| formula | symmetry | theory | remark | net magnetic moment μ [μB/atom] | measured |
|---|---|---|---|---|---|
| holmium gallium antimonide Ho21Ga40Sb2 | P-1, triclinic | HSE | 4f moments left out | 0.00 | - |
| intermetallic Mg3Pd | P6_3/mmc, hexagonal | r²SCAN | - | 0.00 | - |
| Pd19Ga2Te30Br6 | P-1 | r²SCAN+rVV10 | - | 0.00 | - |
| MgMnAl2 | P4/nmm | r²SCAN | - | 0.76 | - |
| IrBi8Ag7Cs16Br48 | I4/m, tetragonal | HSEsol | - | 0.00 | - |
| intermetallic MgHfPtZn | F-43m, cubic | r²SCAN | - | 0.00 | - |
| CoNdSiF | P4/nmm, tetragonal | r²SCAN | 4f moments left out | 0.00 | - |
| potassium lutetium hydride K3LuH6 | P2_1/c, monoclinic | HSE | - | 0.00 | - |
| indium zirconium nitride In6Zr9N13 | P-3m1, trigonal | r²SCAN | - | 0.00 | - |
| C15 Pt2Y | - | GGA-PBEsol | - | 0.00 | - |
| Sc5Se2S6 | P4_332, cubic | r²SCAN+rVV10 | - | 0.00 | - |
| Al8O7Cl8 | Pmm2, orthorhombic | r²SCAN+rVV10 | - | 0.00 | - |
| MgBiSbO6 | P312, trigonal | HSE | - | 0.00 | - |
| Mg5Pd2Pt4Tl | P4/mmm | GGA-PBEsol | - | 0.00 | - |
| NbTa3Ac2Cs2O14 | P4mm, tetragonal | r²SCAN | - | 0.00 | - |
| cesium potassium silicide CsK7Si8 | Pa-3, cubic | r²SCAN+rVV10 | - | 0.00 | - |
| Sc8BaAs4Se6 | Cmcm, orthorhombic | r²SCAN | - | 0.00 | - |
| Li2Sr2Mg2SiTe3 | Pm | r²SCAN | - | 0.00 | - |
| rubidium iridium gold antimonide Rb6IrAu5Sb4 | P2/m, monoclinic | r²SCAN+rVV10 | - | 0.00 | - |
| intermetallic MgMn2Fe4Sn6 | Cmmm, orthorhombic | r²SCAN | - | 0.00 | - |
| Ge3As2Te6 | R-3m, rhombohedral | vdW-DF3-opt2 | - | 0.00 | - |
| scandium aluminum nitride Sc4Al2N3 | P-3m1, trigonal | r²SCAN | - | 0.00 | - |
| Sc2PtGe6 | Cmmm | r²SCAN | - | 0.00 | - |
| CdSiTe3 | I-42d, tetragonal | r²SCAN+rVV10 | - | 0.00 | - |
| molybdenum iron antimonide MoFe4Sb4 | I4/m, tetragonal | r²SCAN | - | 0.00 | - |
| Zr9Ce3C8N4 | Pmm2, orthorhombic | r²SCAN | the magnetic order is undecided | 0.00 | - |
| cesium niobate (CsNbO3) | P4mm, tetragonal | HSE | - | 0.00 | - |
| intermetallic Sc6Pd7Al16 | Fm-3m, cubic | r²SCAN | the magnetic order is undecided | 0.12 | - |
| osmium gallium arsenide Os3Ga2As5 | I-43m, cubic | r²SCAN | - | 0.00 | - |
| intermetallic NdIr2 | Fd-3m, cubic | r²SCAN | 4f moments left out | 0.00 | saturation moment per atom = 0.49 μB (cubic Laves) |
| cadmium chromium iridium selenide Cd2Cr3IrSe8 | P4_332, cubic | r²SCAN | - | 0.64 | - |
| BiGe3Te4 | Pm, monoclinic | optB86b-vdW | - | 0.00 | - |